## amorphous Al2O3 with 7.2 OH per nm², HfCl4 adsorbed, 1.11 nm² cell
HSE06-D3(BJ)//r²SCAN+rVV10 results
remark: not checked against measurements; includes a surface proton's move; one patch of a glass that a learned potential made; the slab has a lower form
adsorption energy of the intact molecule, negative when bound: -2.77 eV

## clean Ru(0001), (2,4-dimethylpentadienyl)(ethylcyclopentadienyl)ruthenium adsorbed on a full inhibitor layer of acetic acid (bound by AcOH → C2H3O2* + ½ H2; 7.6 per nm²), less one molecule per cell,, 1.57 nm² cell
r²SCAN+rVV10 results
remark: not checked against measurements
adsorption energy of the intact molecule, negative when bound: -0.58 eV

## chlorinated m-HfO2(-111) (2.3 terminal Cl/nm², 6.9 bridging Cl/nm²), butanethiol adsorbed, 1.31 nm² cell
optB88-vdW//r²SCAN+rVV10 results
remark: not checked against measurements; includes the strain of a crowded layer
adsorption energy of the intact molecule, negative when bound: -0.64 eV

## clean Mo(110), HCOOH adsorbed, 1.12 nm² cell
optB88-vdW//r²SCAN+rVV10 results
remark: not checked against measurements
adsorption energy of the intact molecule, negative when bound: -1.71 eV

## a-Si3N4 with 4.3 NH2/nm² and 4.3 NH/nm², tricarbonyl(trimethylenemethane)ruthenium adsorbed on a full inhibitor layer of acetylacetone (enol) (bound by Hacac + NH2* → C5H7O2* + NH3; 3.4 per nm²), 1.16 nm² cell
rev-vdW-DF2//r²SCAN+rVV10 results
remark: not checked against measurements; one patch of a glass that a learned potential made; the slab has a lower form
adsorption energy of the intact molecule, negative when bound: -0.42 eV

## Si-CH3-terminated amorphous SiO2 (4.1 groups per nm²), MoCl5 adsorbed, 1.45 nm² cell
HSE06-D3(BJ)//r²SCAN+rVV10 results
remark: not checked against measurements; one patch of a glass that a learned potential made; the slab may have a lower form
adsorption energy of the intact molecule, negative when bound: -0.75 eV

## a-Ta2O5 (4.7 OH/nm²), tetrakis(dimethylamido)hafnium adsorbed on a full inhibitor layer of (dimethylamino)trimethylsilane (bound by SiMe3(NMe2) + H* → SiC3H9* + C2H7N; 3.9 per nm²), less one molecule per cell,, 1.27 nm² cell
optB88-vdW//r²SCAN+rVV10 results
remark: not checked against measurements; one patch of a glass that a learned potential made; the slab has a lower form
adsorption energy of the intact molecule, negative when bound: -0.88 eV

## clean Cu(111), bis(ethylcyclopentadienyl)ruthenium adsorbed on a full inhibitor layer of 1-octanethiol (bound by OctSH → C8H17S* + ½ H2; 6.1 per nm²), 1.48 nm² cell
rev-vdW-DF2//r²SCAN+rVV10 results
remark: not checked against measurements
adsorption energy of the intact molecule, negative when bound: -0.43 eV

## pristine (100) surface of TiN, MoO2Cl2 adsorbed on a full inhibitor layer of butylphosphonic acid (bound by BuPO3H2 → PC4H10O3* + ½ H2; 5.6 per nm²), less one molecule per cell,, 1.78 nm² cell
r²SCAN+rVV10 results
remark: not checked against measurements; the adsorbed precursor is ionized, so this holds only at about one per cell
adsorption energy of the intact molecule, negative when bound: -0.80 eV

## bare W(110), tris(dimethylamino)silane adsorbed on a full inhibitor layer of butanethiol (bound by BuSH → C4H9* + S* + ½ H2; 2.7 per nm²), less one molecule per cell,, 1.48 nm² cell
optB88-vdW//r²SCAN+rVV10 results
remark: not checked against measurements
adsorption energy of the intact molecule, negative when bound: -1.10 eV

## clean Co(0001), tricarbonyl(trimethylenemethane)ruthenium adsorbed on a full inhibitor layer of ethanol (bound by EtOH → C2H5O* + ½ H2; 5.4 per nm²), less one molecule per cell,, 1.47 nm² cell
rev-vdW-DF2//r²SCAN+rVV10 results
remark: not checked against measurements; the reference layer relaxed to a lower form
adsorption energy of the intact molecule, negative when bound: -0.41 eV

## a-TiO2 (4.1 OH/nm²), TiCl4 adsorbed on a full inhibitor layer of aniline (bound by aniline + OH* → C6H6N* + H2O; 2.7 per nm²), less one molecule per cell,, 1.46 nm² cell
optB88-vdW//r²SCAN+rVV10 results
remark: not checked against measurements; one patch of a glass that a learned potential made
adsorption energy of the intact molecule, negative when bound: -1.97 eV

## OH-covered Cu2O(100) (5.6 bridging OH per nm²), a model for native Cu oxide, Mo(C6H6)2 adsorbed, 1.43 nm² cell
HSE06-D3(BJ)//r²SCAN+rVV10 results
remark: not checked against measurements; a structure isn't fully relaxed
adsorption energy of the intact molecule, negative when bound: -1.05 eV

## clean Pt(111), HfCl4 adsorbed on a full inhibitor layer of ethanol (bound by EtOH → C2H5O* + ½ H2; 4.2 per nm²), less one molecule per cell,, 1.67 nm² cell
optB88-vdW//r²SCAN+rVV10 results
remark: not checked against measurements
adsorption energy of the intact molecule, negative when bound: -1.62 eV

## hydroxylated monoclinic ZrO2(-111), with 4.5 bridging OH per nm², carrying the product of Mo(CO)6 → Mo(CO)5* + CO, H2 adsorbed, 1.33 nm² cell
ωB97M-V//r²SCAN+rVV10 results
remark: not checked against measurements
adsorption energy of the intact molecule, negative when bound: -0.23 eV

## Si(100)-(2×1), with one H on each dimer atom, BCl3 adsorbed, 1.18 nm² cell
ωB97M-V//r²SCAN+rVV10 results
remark: not checked against measurements
adsorption energy of the intact molecule, negative when bound: -0.32 eV